Computed values

hexagonal V4TaN5 in P-6m2, #187
functional: r2SCAN
volume: 9.0 Å³/atom

monoclinic Fe2O3 (iron(III) oxide) in C2/c, #15
functional: r²SCAN+U
formation energy: -1.66 eV/atom
expt.: Fe2O3 (α, R-3c): formation enthalpy -824.2 kJ/mol (298 K)

orthorhombic Th5NiN4 in Cmcm, #63
functional: r2SCAN
volume: 18.0 Å³/atom

Sr4HfTiO8 in Pbam
functional: r2SCAN
shear modulus: 64 GPa
Young's modulus: 163 GPa

Sc4NiZn in F-43m, (111) surface, no spin
functional: r2SCAN
surface energy: 1.34 J/m2

orthorhombic Rh3Zr2Si4 in Cmce, #64
functional: the RPA on a reaction (on r²SCAN's orbitals)
energy given off on taking up N2 by the RPA: 3.80 eV per molecule

tetragonal Cs4OI2 in I4/mmm, #139
functional: r2SCAN
shear modulus: 4 GPa
Young's modulus: 11 GPa

hexagonal GaMnCrNbC2 in P-6m2, #187
functional: PBEsol
net magnetic moment: 0.00 μB/atom

cubic CaSrS2 in Fd-3m, #227
functional: HSE06
computed band gap: 3.39 eV

orthorhombic IrLuO4 in Cmmm, #65
functional: r2SCAN
largest atomic moment: 0.75 μB
magnetisation: 0.00 T
lead of parallel spins over the best other order: -92 meV per magnetic atom

trigonal Ti2MnF9 in P-3m1, #164
functional: r2SCAN
volume: 15.3 Å³/atom

monoclinic Tc5Cu6O16 in C2, #5
functional: r²SCAN+U+rVV10
formation energy: -1.10 eV/atom

monoclinic Cu2SrF6 in P21/c, #14
functional: r²SCAN+rVV10
net magnetic moment: 0.11 μB/atom

trigonal Al3B7O12N2 in P3m1, #156
functional: r2SCAN
net magnetic moment: 0.00 μB/atom

Cu3TaO4 in P-1
functional: r2SCAN
formation energy: -1.60 eV/atom

trigonal AuSr3PO2 in P3m1, #156
functional: r2SCAN
remark: the magnetic order is undecided
net magnetic moment: 0.01 μB/atom

tetragonal CuLiP2N4 in I-4, #82, (211) face
functional: r2SCAN
remark: may be polar
surface energy: 2.03 J/m2

trigonal CuGe2Sb2 in P3, #143
functional: r²SCAN+rVV10
formation energy: 0.05 eV/atom

orthorhombic Sr5O4 in Cmcm, #63
functional: r2SCAN
computed band gap: 0.00 eV

tetragonal Pd6Ni3Sb in P4/nmm, #129
functional: r2SCAN
remark: the magnetic order is undecided
largest atomic moment: 1.05 μB
magnetisation: 0.00 T
size of the spin polarisation at Fermi level: 0.00 %
lead of parallel spins over the best other order: -3.2 meV per magnetic atom

tetragonal Ni2CrV in I-4m2, #119, double counting: fixed, bands: pbesol, kelvin: 600
functional: PBEsol+DMFT at 600 K with a fixed double counting
magnetic ions' share of the states at the poorer edge of the gap by DMFT, taken as 0 if there is no gap or a wide band sets it: 0.00 %

orthorhombic FeAgRbF6 in Imm2, #44
functional: r²SCAN+U
largest atomic moment: 4.01 μB
magnetisation: 0.00 T
lead of parallel spins over the best other order: -102 meV per magnetic atom

L12 Pt3Zr, (111) face
functional: r2SCAN
work function: 5.04 eV

monoclinic In2Zn2Se5 in P21, #4
functional: r²SCAN+rVV10
computed least direct gap: 1.45 eV

monoclinic Cu3Rb2SbF11 in Cm, #8
functional: r²SCAN+U
net magnetic moment: 0.00 μB/atom

rhombohedral Pt3Se4 in R-3m, #166, nonmagnetic calculation
functional: r²SCAN+rVV10
volume: 20.0 Å³/atom

hexagonal CoMn3Th2 in P63/mmc, #194
functional: r2SCAN
gain of a spin spiral over the lowest collinear order: 0.0 meV per magnetic atom
twist of the spin spiral: 0 ° per nm
angle from collinear of the spiral's nearest spins that turn: 0.00 °

rhombohedral B2TeS2 in R-3m, #166
functional: r²SCAN+rVV10
net magnetic moment: 0.00 μB/atom

monoclinic GaSiO2 in P21/c, #14
functional: r2SCAN
formation energy: -1.99 eV/atom

orthorhombic Ni3MoAs3 in Pmmn, #59
functional: r²SCAN+rVV10
density: 8.53 g/cm³
energy above competing phases: 112 meV/atom
cohesive energy: 4.49 eV/atom
states at Fermi level: 0.48 per eV per atom

InSnSb in P3m1
functional: r²SCAN+rVV10
net magnetic moment: 0.00 μB/atom

CdGaAsO in P21/c
functional: r²SCAN+rVV10
net magnetic moment: 0.00 μB/atom